{"formula": "TaPt5", "sg": "C2/m, no. 12", "xc": "r2SCAN", "shear modulus [GPa]": 98.2, "Young's modulus [GPa]": 263, "Poisson's ratio (μ)": 0.34, "volumetric mass density [g cm⁻³]": 20.6, "bulk modulus (K) [GPa]": 273, "AU": 0.44}
{"formula": "ordered Zr0.25Ti0.75N", "sg": "Cmmm, no. 65", "xc": "r2SCAN", "shear modulus [GPa]": 182, "Young's modulus [GPa]": 449, "Poisson's ratio (μ)": 0.23, "volumetric mass density [g cm⁻³]": 5.94, "bulk modulus (K) [GPa]": 282, "AU": 0.16}
{"formula": "PuSb4O12", "sg": "Im-3, no. 204", "xc": "HSE06", "calculated energy band gap [eV]": 3.41}
{"formula": "Na3WH8", "sg": "I-42m, no. 121", "xc": "r2SCAN shifted to the HSE06 gap", "refractive index for 589 nm light polarised normal to the c axis": 1.94, "nc(589 nm)": 1.85}
{"formula": "Y4Sc2C3S3", "sg": "C2/c", "xc": "r2SCAN shifted to the HSE06 gap", "calculated energy difference ΔE (absorption onset minus band gap) [eV]": 0.42, "energy at which direct absorption first reaches 10 per micrometre [eV]": 1.28, "direct absorption coefficient at 589 nm [per μm]": 19, "ideal solar cell efficiency η (thickness L = 0.5 μm, direct absorption) [%]": 14.9}
{"formula": "Ba2Rh3InSn4", "sg": "P-4m2, no. 115", "xc": "r2SCAN", "barium 5d density of states at the Fermi energy per eV per barium atom": 0.59, "rhodium 4d density of states at the Fermi energy per eV per rhodium atom": 0.84, "indium 5s density of states at the Fermi energy per eV per indium atom": 0.030, "indium 5p density of states at the Fermi energy per eV per indium atom": 0.24, "tin 5s density of states at the Fermi energy per eV per tin atom": 0.038, "tin 5p density of states at the Fermi energy per eV per tin atom": 0.59}
{"formula": "Sc5ZrIn4", "sg": "P4/mmm, no. 123", "xc": "r2SCAN", "In 5p orbital occupancy per atom": 2.5, "occupied In 5p band centre relative to EF [eV]": -2.52}
{"formula": "La2Y2Si2O", "sg": "I4/mmm, no. 139", "xc": "r2SCAN", "average Bader charge of La [e]": 1.31, "average Bader charge of Y [e]": 1.64, "average Bader charge of Si [e]": -2.20, "average Bader charge of O [e]": -1.51}
{"formula": "Ba3PdSn2O9", "sg": "P-3m1, no. 164", "xc": "r2SCAN", "bulk modulus K [GPa]": 155}
{"formula": "Sr2Cu4Ge3Si", "sg": "P-4m2, no. 115", "xc": "r2SCAN", "Cu 3d orbital occupancy per atom": 9.7, "occupied Cu 3d band centre relative to EF [eV]": -3.40, "Ge 4s orbital occupancy per atom": 1.6, "occupied Ge 4s band centre relative to EF [eV]": -8.52, "Ge 4p orbital occupancy per atom": 3.5, "occupied Ge 4p band centre relative to EF [eV]": -2.75}
{"formula": "NiPd4Al5", "sg": "P4/mmm, no. 123", "xc": "r2SCAN", "nickel 3d density of states at the Fermi energy per eV per nickel atom": 0.47, "palladium 4d density of states at the Fermi energy per eV per palladium atom": 0.19, "aluminum 3p density of states at the Fermi energy per eV per aluminum atom": 0.27}
{"formula": "TaNb2Ir", "sg": "P42/mmc", "xc": "r2SCAN", "Ta 5d orbital occupancy per atom": 3.9, "occupied Ta 5d band centre relative to EF [eV]": -2.53, "Nb 4d orbital occupancy per atom": 4.2, "occupied Nb 4d band centre relative to EF [eV]": -2.52, "Ir 5d orbital occupancy per atom": 7.8, "occupied Ir 5d band centre relative to EF [eV]": -3.65}
{"formula": "TlH2PO4", "sg": "P-1, no. 2", "xc": "r2SCAN", "valence-band hole effective mass at an angle of 3° to the reciprocal axis a* [mₑ]": 1.4, "hole effective mass at 4° from the b axis [mₑ]": 2.7, "hole effective mass mh* at 3° from the (001) normal [mₑ]": 12}
{"formula": "Bi16O25", "sg": "I-42m, no. 121", "xc": "r2SCAN", "mh* (ab plane) [mₑ]": 5.6, "effective mass of holes in the c direction [mₑ]": 6.1}
{"formula": "BaMg2Sn2O7", "sg": "I4/mmm", "xc": "r2SCAN", "electron effective mass [mₑ]": 0.33}
{"formula": "C22H24Eu2O16", "sg": "P-1, no. 2", "xc": "r2SCAN+rVV10", "minimum H–O interatomic distance [Å]": 0.98, "minimum H–C interatomic distance [Å]": 1.08, "minimum C–O interatomic distance [Å]": 1.25, "minimum C–C interatomic distance [Å]": 1.39, "minimum Eu–O interatomic distance [Å]": 2.29}
{"formula": "LiCoFeO4", "sg": "Imma, no. 74", "xc": "r2SCAN+U", "magnitude of CQ(Co) [MHz]": 10.4, "frequency of the uppermost Co NQR line [MHz]": 2.06, "Vzz(Fe) [×10²¹ V/m²]": 14.9, "electric field gradient asymmetry η at the iron nucleus": 0.00}
{"formula": "Mg6SnBi2", "sg": "Immm, no. 71", "xc": "r2SCAN+rVV10", "reflectance at 450 nm [%]": 51, "reflectance at 550 nm [%]": 44, "reflectance at 633 nm [%]": 43, "reflectance at 650 nm [%]": 43}
{"formula": "ordered Ta0.5Nb0.5Mo", "sg": "Fm-3m, no. 225", "xc": "r2SCAN", "11 component of the elastic stiffness tensor in Voigt notation [GPa]": 396, "12 component of the elastic stiffness tensor in Voigt notation [GPa]": 154, "44 component of the elastic stiffness tensor in Voigt notation [GPa]": 58.6}
{"formula": "Sc2Cu5Al5", "sg": "Pmmm, no. 47", "xc": "r2SCAN", "scandium 3d density of states at the Fermi energy per eV per scandium atom": 0.72, "copper 3d density of states at the Fermi energy per eV per copper atom": 0.077, "aluminum 3p density of states at the Fermi energy per eV per aluminum atom": 0.26}
{"formula": "Zr6CoPd", "sg": "I4/mmm, no. 139", "xc": "r2SCAN", "remark": "metallic, and in good metals electrons carry most of the heat", "K/μ": 2.31, "longitudinal acoustic velocity [km/s]": 4.88, "vt [km/s]": 2.56, "average sound velocity [km/s]": 2.86, "Debye temperature [K]": 312, "theoretical minimum κL [W m-1 K-1]": 0.75}
{"formula": "Zr5NiPb3", "sg": "P6_3/mcm, no. 193", "xc": "r2SCAN", "absorptive part of the interband relative permittivity at 3 eV": 15, "absorptive part of the interband relative permittivity at 5 eV": 11}
{"formula": "C10H12AgF3N2O2", "sg": "P-1, no. 2", "xc": "r2SCAN+rVV10 shifted to the HSE06 gap", "energy at which direct absorption first reaches 1 per micrometre [eV]": 3.84, "calculated energy difference ΔE (absorption onset minus band gap) [eV]": 0.02, "energy at which direct absorption first reaches 10 per micrometre [eV]": 4.69, "direct absorption coefficient at 589 nm [per μm]": 0.00, "ideal solar cell efficiency η (thickness L = 0.5 μm, direct absorption) [%]": 0.2}
{"formula": "Pd13Sb2", "sg": "P-1, no. 2", "xc": "r2SCAN", "g(EF) [per eV per atom]": 0.59}